DFT results

Q: What does transition-state theory on r²SCAN+rVV10 give for tricarbonyl(trimethylenemethane)ruthenium adsorbed on a full inhibitor layer of benzotriazole (bound by benzotriazole + OH* → C6H4N3* + H2O; 2.1 per nm²) on amorphous SiO2 with 4.1 OH/nm² (1.45 nm² cell) (remark: not checked against measurements; one patch of a glass that a learned potential made; the slab has a lower form; with estimated vibrations)?
A: The Arrhenius Ea for molecular desorption at 250 °C is 0.67 eV, the log10(A_des / s⁻¹) for molecular desorption at 250 °C is 17.6, the log10 of the rate constant for non-dissociative desorption in s⁻¹ at 150 °C is 9.5, the log10 of the rate constant for non-dissociative desorption in s⁻¹ at 250 °C is 11.1 and the log10 of the rate constant for non-dissociative desorption in s⁻¹ at 350 °C is 12.1.

Q: What does transition-state theory on optB88-vdW//r²SCAN+rVV10 give for phenylphosphonic acid adsorbed on bare TiN(100) (1.16 nm² cell) (remark: not checked against measurements)?
A: The Arrhenius Ea for molecular desorption at 250 °C is 1.86 eV, the log10 of the rate constant for non-dissociative desorption in s⁻¹ at 150 °C is -1.9, the log10 of the rate constant for non-dissociative desorption in s⁻¹ at 250 °C is 2.4, the log10 of the rate constant for non-dissociative desorption in s⁻¹ at 350 °C is 5.3 and the log10 of the rate constant for non-dissociative desorption in s⁻¹ at 450 °C is 7.3.

Task: estimate the transition-state theory on rev-vdW-DF2//r²SCAN+rVV10 result for (tert-butylimido)tris(dimethylamido)tantalum adsorbed on a full inhibitor layer of (dimethylamino)trimethylsilane (bound by SiMe3(NMe2) → SiC5H14N* + ½ H2; 1.9 per nm²), less one molecule per cell, on clean Ru(0001) surface (1.57 nm² cell) (remark: not checked against measurements; with estimated vibrations).
Answer: Arrhenius Ea for molecular desorption at 250 °C 1.83 eV, log10 of the rate constant for non-dissociative desorption in s⁻¹ at 150 °C 1.8, log10 of the rate constant for non-dissociative desorption in s⁻¹ at 250 °C 6.0 and log10 of the rate constant for non-dissociative desorption in s⁻¹ at 350 °C 8.8

Q: What does transition-state theory on rev-vdW-DF2//r²SCAN+rVV10 give for trichloro(propyl)silane adsorbed on clean W(110) surface (1.13 nm² cell) (remark: this method missed its lab check on desorption)?
A: The Arrhenius Ea for molecular desorption at 250 °C is 0.74 eV, the log10 of the rate constant for non-dissociative desorption in s⁻¹ at 150 °C is 8.8, the log10 of the rate constant for non-dissociative desorption in s⁻¹ at 250 °C is 10.5, the log10 of the rate constant for non-dissociative desorption in s⁻¹ at 350 °C is 11.6 and the log10 of the rate constant for non-dissociative desorption in s⁻¹ at 450 °C is 12.4.

Q: What does transition-state theory on r²SCAN+rVV10 give for tetrakis(dimethylamido)titanium adsorbed on a full inhibitor layer of acetylacetone (enol) (bound by Hacac + NH2* → C5H7O2* + NH3; 3.4 per nm²) on amorphous Si3N4 surface with 4.3 NH2 nm⁻² and 4.3 NH nm⁻² (1.16 nm² cell) (remark: not checked against measurements; one patch of a glass that a learned potential made; the slab has a lower form; with estimated vibrations)?
A: The Arrhenius Ea for molecular desorption at 250 °C is 0.62 eV, the log10(A_des / s⁻¹) for molecular desorption at 250 °C is 18.8, the log10 of the rate constant for non-dissociative desorption in s⁻¹ at 150 °C is 11.5 and the log10 of the rate constant for non-dissociative desorption in s⁻¹ at 250 °C is 12.9.

Task: estimate the transition-state theory on r²SCAN+rVV10 result for MoCl5 adsorbed on a full inhibitor layer of HCOOH (bound by HCOOH + OH* → CHO2* + H2O; 4.5 per nm²) on amorphous Al2O3 with 7.2 OH per nm² (1.11 nm² cell) (remark: not checked against measurements; one patch of a glass that a learned potential made; the slab has a lower form; with estimated vibrations).
Answer: Arrhenius Ea for molecular desorption at 400 °C 1.32 eV, log10(A_des / s⁻¹) for molecular desorption at 400 °C 18.5, log10 of the rate constant for non-dissociative desorption in s⁻¹ at 250 °C 5.8, log10 of the rate constant for non-dissociative desorption in s⁻¹ at 400 °C 8.6 and log10 of the rate constant for non-dissociative desorption in s⁻¹ at 550 °C 10.4

Task: estimate the transition-state theory on HSE06-D3(BJ)//r²SCAN+rVV10 result for MoO2Cl2 adsorbed on a full inhibitor layer of butanethiol (bound by BuSH → C4H9S* + H*; 0.8 per nm²) on unpassivated a-HfO2 slab without adsorbates (1.19 nm² cell) (remark: not checked against measurements; one patch of a glass that a learned potential made; with estimated vibrations).
Answer: Arrhenius Ea for molecular desorption at 400 °C 2.55 eV, log10 of the rate constant for non-dissociative desorption in s⁻¹ at 250 °C -6.0, log10 of the rate constant for non-dissociative desorption in s⁻¹ at 400 °C -0.5 and log10 of the rate constant for non-dissociative desorption in s⁻¹ at 550 °C 3.0

Task: estimate the transition-state theory on ωB97M-V//r²SCAN+rVV10 result for tetrakis(tert-butoxo)hafnium adsorbed on amorphous MoO3 with 4.1 OH/nm² (model of the native oxide on Mo) (1.46 nm² cell) (remark: not checked against measurements; one patch of a glass that a learned potential made).
Answer: Arrhenius Ea for molecular desorption at 250 °C 1.25 eV, log10 of the rate constant for non-dissociative desorption in s⁻¹ at 150 °C 8.1, log10 of the rate constant for non-dissociative desorption in s⁻¹ at 250 °C 11.0 and log10 of the rate constant for non-dissociative desorption in s⁻¹ at 350 °C 12.9